DFT results

Within r2SCAN+rVV10, magnesium and hafnium co-doped zinc blende GaN, 16.7 at.% Mg and 16.7 at.% Hf on the cation sublattice (unstressed, disorder represented by a single Ga32Mg8Hf8N48 quasirandom cell) is found to have a mean q_B(Ga) of 1.63 e, a mean q_B(Hf) of 2.30 e, a mean q_B(Mg) of 1.69 e and a mean q_B(N) of -1.75 e.

Within r2SCAN+rVV10, GaN in the NaCl (B1) structure with 6.25% silicon on the metal sites and compensating metal vacancies on 2.08% of them (unstressed, disorder represented by a single Ga44Si3N48 quasirandom cell) is found to have a mean q_B(Ga) of 1.76 e, a mean q_B(Si) of 3.11 e and a mean q_B(N) of -1.81 e.

Within r2SCAN+rVV10, rock salt GaN with Zn on 4.17% of the cation sites and Hf on 4.17% of the cation sites (stress-free, one quasi-random Ga44Zn2Hf2N48 cell) is found to have a mean q_B(Ga) of 1.75 e, a mean q_B(Hf) of 2.46 e, a mean q_B(Zn) of 1.21 e and a mean q_B(N) of -1.76 e.

Within r2SCAN+rVV10, wz-GaN:Zn,Ti with 16.7% Zn and 16.7% Ti as percentages of all cation sites (unstressed, disorder represented by a single Ga32Zn8Ti8N48 quasirandom cell) is found to have a mean q_B(Ga) of 1.66 e, a mean q_B(Zn) of 1.12 e, a mean q_B(Ti) of 2.04 e and a mean q_B(N) of -1.64 e.

planar-constrained hexagonal h-GaN with 8.33% of the cations replaced by B (epitaxial constraint: wurtzite-phase (0001), biaxial strain -2%, single quasirandom configuration, Ga44B4N48) was studied in r2SCAN+rVV10, where its mean q_B(Ga) equals 1.67 e, its mean q_B(B) equals 2.29 e and its mean q_B(N) equals -1.72 e.

Ga-doped tetragonal (P42/nmc) Hf0.5Zr0.5O2 with Ga on 6.25% of cation sites and compensating vacancies on 1.56% of O sites (unstressed, disorder represented by a single Hf15Zr15Ga2O63 quasirandom cell) was studied in r2SCAN+rVV10, where its mean q_B(Ga) equals 1.99 e, its mean q_B(Hf) equals 2.73 e, its mean q_B(Zr) equals 2.70 e and its mean q_B(O) equals -1.36 e.

Within r2SCAN+rVV10, layered hexagonal GaN co-doped with 8.33 cat% Mg and 8.33 cat% Zr, held flat (unstressed, disorder represented by a single Ga40Mg4Zr4N48 quasirandom cell) is found to have a mean q_B(Ga) of 1.69 e, a mean q_B(Mg) of 1.71 e, a mean q_B(Zr) of 2.33 e and a mean q_B(N) of -1.75 e.

calcium and titanium co-doped zinc blende GaN, 25 at.% Ca and 25 at.% Ti on the cation sublattice (unstressed, disorder represented by a single Ga24Ca12Ti12N48 quasirandom cell) was studied in r2SCAN+rVV10, where its mean q_B(Ga) equals 1.60 e, its mean q_B(Ti) equals 2.00 e, its mean q_B(Ca) equals 1.44 e and its mean q_B(N) equals -1.66 e.